chalcopyrite AGSe, substitutional As impurity at the Se site (As_Se), 1 out of 16 by DFT (PBE) -> a-axis lattice constant 6.045 angstrom, c lattice constant 11.29 angstrom, mean dopant-site bond length (CN = 4) 2.514 angstrom, relative variation of the volume per atom -0.116 %
tetragonal GeSiO₄ (I4₁md, no. 109) by DFT (PBEsol) -> a-axis lattice constant 6.099 angstrom, c lattice constant 5.568 angstrom, density ρ 5.283 g/cm3, mean distance to the closest neighbouring atom 1.788 angstrom, average distance from Ge to its 6 nearest neighbors 1.877 angstrom
rhombohedral magnesium germanium nitride (R3̄m, no. 166), substitutional S impurity at the N site (S_N), 1 out of 14 by DFT (PBEsol) -> a-axis lattice constant 3.028 angstrom, c lattice constant 15.24 angstrom, mean dopant-site bond length (CN = 6) 2.345 angstrom, relative variation of the volume per atom 6.545 %
CdPtF6 (R-3), In substituting for Pt, 1 in 4 by DFT (PBE) -> a-axis lattice constant 5.395 angstrom, c lattice constant 14.80 angstrom, mean dopant-site bond length (CN = 6) 2.098 angstrom, relative variation of the volume per atom 4.416 %
tetragonal scheelite BVO by r2SCAN meta-GGA -> a-axis lattice constant 5.121 angstrom, c lattice constant 11.62 angstrom [experiment: a = 5.147, c = 11.722 Å (tetragonal scheelite type)]
Mg3ZnO4 (Pm-3m), Ga substituting for Zn, 1 in 4 by DFT (PBE) -> a-axis lattice constant 4.296 angstrom, mean dopant-site bond length (CN = 6) 2.078 angstrom, relative variation of the volume per atom 1.692 %
MoVS4 (P-6m2), As substituting for S (next to 3 V), 6.25% As by PBE+D3(BJ) -> a-axis lattice constant 3.147 angstrom, c lattice constant 11.78 angstrom, mean dopant-site bond length (CN = 3) 2.502 angstrom, relative variation of the volume per atom -0.108 %
monoclinic SnGeSi₂O₈ (Pm, no. 6), substitutional Sb impurity at the Sn site (Sb_Sn), 1 out of 4 by DFT (PBEsol) -> a-axis lattice constant 4.374 angstrom, unit-cell parameter b 2.876 angstrom, c lattice constant 8.936 angstrom, mean dopant-site bond length (CN = 6) 2.040 angstrom, relative variation of the volume per atom 0.943 %